Simulation summary

[rev-vdW-DF2] BaO, slab cut parallel to the (10-10) plane, approx. thickness 8 Å, Ca instead of the outermost Ba: electron affinity (EA) = 2.4 eV
[N12-SX] Mg2SeI2, Te substituting for Se (Te_Se) in a sheet, 1/7 substitution: electron affinity (EA) = 3.1 eV